Calculated properties

Compound  Symmetry  Functional  B0 [GPa]
Ca2Sb  I4/mmm  r²SCAN+rVV10  39